| Compound | Symmetry | Case | Functional | Formation enthalpy [eV atom⁻¹] |
|---|---|---|---|---|
| HfZrC2 | P4/mmm | - | r²SCAN | -1.04 |
| K2AgBi | Cmcm | - | HSE | -0.40 |
| LiFeAlSi | F-43m | spin polarisation off | r²SCAN | -0.10 |
| K4SiO4 | P21/c | - | r²SCAN | -2.21 |
| HoBiHg2O6 | R-3 | - | r²SCAN | -1.46 |
| ZrCuGe | I4/mmm | - | r²SCAN | -0.64 |
| CsGaSBr2 | Pca21 | - | r²SCAN | -1.38 |
| Li2CuAs | Cmcm | - | r²SCAN+rVV10 | -0.55 |
| NaSbTe2 | Cc | - | r²SCAN+rVV10 | -0.51 |
| CaY2Ag2S5 | Cm | - | GGA-PBEsol | -1.51 |
| NaBiSe2 | C2/c | - | r²SCAN | -0.83 |
| Mg3PbSe | R-3m | - | r²SCAN+rVV10 | -0.25 |